Calculated properties

Q: What does vdW-DF-cx give for a V(La)× center in tetragonal LaIr₂Zn₂B [P4/mmm] (supercell size: 24 atoms, reference: pure elements) (remark: doubtful: it includes the strain energy of another functional's geometry)?
A: The E_form is 4.42 eV.

Q: What does PBEsol give for a Ni(Pt) center in monoclinic Fe₂PtPd [P2/m] (1 of 8 replaced)?
A: The unit cell dimension a is 5.338 Å, the cell parameter along the b axis is 2.665 Å, the c is 7.862 Å, the average nearest-neighbor distance at the 12-coordinate dopant site is 2.602 Å and the lattice volume change on a per-atom basis is -1.151 %.